DFT results

When rhombohedral GaAl3N3As (R3m) is calculated with DFT-r2SCAN, the theoretical band gap is 0.00 eV.